Sr$_2$Pa(SH)S$_4$ in #36 / r2SCAN meta-GGA / elastic constant C$_{11}$: 106 GPa / elastic constant C$_{12}$: 20.2 GPa / elastic constant C$_{13}$: 24.5 GPa / elastic constant C$_{22}$: 61.5 GPa / elastic constant C$_{23}$: 26.3 GPa / elastic constant C$_{33}$: 56.7 GPa
rubidium cobalt trifluoride in #63 / r²SCAN+U / elastic constant C$_{11}$: 103 GPa / elastic constant C$_{12}$: 41.6 GPa / elastic constant C$_{13}$: 44.6 GPa / elastic constant C$_{22}$: 103 GPa / elastic constant C$_{23}$: 44.4 GPa / elastic constant C$_{33}$: 116 GPa
La$_4$ZnIn$_2$ in #166 / r2SCAN meta-GGA / elastic constant C$_{11}$: 63.2 GPa / elastic constant C$_{12}$: 33.2 GPa / elastic constant C$_{13}$: 25.5 GPa / elastic constant C$_{33}$: 64.1 GPa / elastic constant C$_{44}$: 10.5 GPa / elastic constant C$_{14}$: -1.1 GPa
ZnInAlTe4 in I-4 / r²SCAN+rVV10 / elastic constant C$_{16}$: 0.8 GPa
raspite (lead tungsten oxide) / r2SCAN meta-GGA / elastic constant C$_{44}$: 27.6 GPa / elastic constant C$_{55}$: 17.8 GPa / elastic constant C$_{66}$: 49.5 GPa / elastic constant C$_{15}$: 6.1 GPa / elastic constant C$_{25}$: 8.9 GPa / elastic constant C$_{35}$: 3.0 GPa
Y$_2$CuGa$_2$ in #12 / r2SCAN meta-GGA / elastic constant C$_{44}$: 58.1 GPa / elastic constant C$_{55}$: 48.0 GPa / elastic constant C$_{66}$: 52.3 GPa / elastic constant C$_{15}$: 0.0 GPa / elastic constant C$_{25}$: 6.7 GPa / elastic constant C$_{35}$: 1.2 GPa
Nd2Zn17 in R-3m / r2SCAN meta-GGA / elastic constant C$_{11}$: 177 GPa / elastic constant C$_{12}$: 56.7 GPa / elastic constant C$_{13}$: 43.0 GPa / elastic constant C$_{33}$: 188 GPa / elastic constant C$_{44}$: 61.3 GPa / elastic constant C$_{14}$: -2.1 GPa
BaSiTe3 in P-1 / r²SCAN+rVV10 / elastic constant C$_{24}$: -0.4 GPa / elastic constant C$_{25}$: -6.3 GPa / elastic constant C$_{26}$: -2.4 GPa / elastic constant C$_{34}$: -9.6 GPa / elastic constant C$_{35}$: -3.9 GPa / elastic constant C$_{36}$: 2.8 GPa